Simulation summary

With r2SCAN meta-GGA, we obtain for trigonal V$_{4}$W$_{3}$Ru$_{2}$ in #164 an imaginary part of the dielectric constant due to interband transitions at 0.5 eV of 133, an imaginary part of the dielectric constant due to interband transitions at 0.75 eV of 65, an imaginary part of the dielectric constant due to interband transitions at 1 eV of 46, an imaginary part of the dielectric constant due to interband transitions at 1.25 eV of 40, an imaginary part of the dielectric constant due to interband transitions at 1.5 eV of 36 and an imaginary part of the dielectric constant due to interband transitions at 2 eV of 35.
Calculations on triclinic CaAuF$_{6}$ in #2 with r2SCAN meta-GGA yield a m$_{e}$* of 8.90 m_0.